{"formula": "H2O adsorbed on amorphous Si3N4 with 4.3 F and 4.3 NH per nm²", "case": "coverage 0.86 per nm², intact", "xc": "CCSD(T)-corrected RPA+rSE//r2SCAN+rVV10", "remark": "not checked against measurements; one small patch, and a learned potential made the glass; the surface is metastable, as it has a lower form; at best metastable, as a reacted form is lower in r2SCAN+rVV10", "adsorption energy (negative if bound) [eV]": -0.54}